DFT results

Formula & Case & Theory & Remark & Activation energy relative to the separately adsorbed reactants [eV] \\
\hline
CCHCH(O)CHCHC* + O* → CCHCHC(O)CHC* + OH* on Ru(10$\bar{1}$5) & - & optB88-vdW//rev-vdW-DF2 & the same calculation in rev-vdW-DF2 missed its lab check; a much lower path may exist & 2.15 \\
the reaction TiBr4* + Si* → TiBr3* + SiBr* on Si/Ti-terminated C54-TiSi2(131) (axes a < b < c) & - & rev-vdW-DF2 & this method missed its lab check & 1.06 \\
the reaction H2* + F* → HF* + H* on Mo(110) precovered with 7.1 F per nm² & 1.12 nm² cell & optB88-vdW//rev-vdW-DF2 & the same calculation in rev-vdW-DF2 missed its lab check on clean surfaces' barriers; the layer rearranges into a higher form than its reference, and a lower one may exist & 0.77 \\
reaction MoH2Cp2* + H* → MoHCp2* + H2* on Si-terminated hexagonal MoSi2(10-11) & - & rev-vdW-DF2 & this method missed its lab check & 0.82 \\
hydrogen-transfer step N$_2$H$_4$* + Me-amd* → NH$_2$NH* + HMe-amd* over Ir(111) & HMe-amd: N,N'-dimethylacetamidine, Me-amd: N,N'-dimethylacetamidinate & RPBE//rev-vdW-DF2 & the barrier may be too low, as DFT didn't follow the whole path & 0.82 \\
surface reaction AlH(CH3)2F(ads) + RuF4(ads) → Al(CH3)2F(ads) + RuHF4(ads) on Al-terminated RuAl(100) & - & r²SCAN+rVV10//rev-vdW-DF2 & the same calculation in rev-vdW-DF2 missed its lab check; the barrier may be too low, as DFT didn't follow the whole path; a much lower path may exist & 1.61 \\
the reaction OCHNCHO* + O* → OCHNCO* + OH* on Cu(111) & - & optB88-vdW//rev-vdW-DF2 & the same calculation in rev-vdW-DF2 missed its lab check & 1.58 \\
AlH$_3$F* + TiF$_3$* -> TiHF$_3$* + AlH$_2$F* on Al-terminated Al$_3$Ti (110) & - & rev-vdW-DF2 & this method missed its lab check & 0.29 \\
reaction Rh(MeCp)(chd)* + O* → Rh(cyclo[C(CH2)CHCHCHCH])(chd)* + OH* on Rh(111) & chd: 1,3-cyclohexadiene & rev-vdW-DF2 & this method missed its lab check & 1.08 \\
AlI(ad) + H(ad) → Al(ad) + HI(ad) on Al/Sc-terminated Al$_3$Sc(111) & - & RPBE//rev-vdW-DF2 & only an estimate, as no saddle converged & 2.11 \\
NiCl$_2$* + SiI$_3$* → NiCl* + SiClI$_3$* on NiSi(111) (Ni/Si termination) & - & r²SCAN+rVV10//rev-vdW-DF2 & the same calculation in rev-vdW-DF2 missed its lab check; further bonds break past the saddle; the top lies below the separated reactants or products & 0.42 \\
WCl$_6$* + Al* → WCl$_5$* + AlCl* on W(110) & - & r²SCAN+rVV10//rev-vdW-DF2 & the same calculation in rev-vdW-DF2 missed its lab check; a lower minimum lies just before the saddle; the saddle is mainly another motion than the bond's breaking; further bonds break past the saddle & 0.02 \\
Ti(CH3)Cl3(ads) + AlCl2(ads) → Ti(CH3)Cl2(ads) + AlCl3(ads) on Al-terminated γ-TiAl(110) & - & rev-vdW-DF2 & this method missed its lab check & 0.38 \\
adsorbed SiH$_4$ + adsorbed Cl → adsorbed SiH$_3$ + adsorbed HCl on Si-terminated CoSi$_2$(111) & - & rev-vdW-DF2 & this method missed its lab check; an adsorbed state has a lower form, perhaps behind a barrier; only an estimate, as no saddle converged & 0.48 \\
the reaction TiCp(NH)* + H* → Ti(NH)* + CpH* on N/Ti-terminated TiN(100) & - & optB88-vdW//rev-vdW-DF2 & the same calculation in rev-vdW-DF2 missed its lab check; only an estimate, as no saddle converged & 2.31 \\
the reaction Ta(NH)Br* + H* → Ta(NH)* + HBr* on N-terminated ε-TaN(10-11) & - & r²SCAN+rVV10//rev-vdW-DF2 & the same calculation in rev-vdW-DF2 missed its lab check; only an estimate, as no saddle converged; the top lies below the separated reactants or products & 2.73 \\
RuO$_3$(OH)* + H* → RuO$_3$* + H$_2$O* on Ru/Si-terminated CsCl-type RuSi(110) & - & rev-vdW-DF2 & this method missed its lab check; the saddle is only one stage's, and another may be higher; DFT didn't follow the whole path; a reactant or product has no intact minimum & 1.86 \\
the reaction H2O* + Cl* → HCl* + OH* on Al/Co-terminated CoAl(110) & - & rev-vdW-DF2 & this method missed its lab check & 1.02 \\
CH$_3$CH(CH$_3$)NCHCHO* + O* → CH$_3$CH(CH$_3$)NCHCO* + OH* on Ni(111) & - & r²SCAN+rVV10//rev-vdW-DF2 & the same calculation in rev-vdW-DF2 missed its lab check & 1.14 \\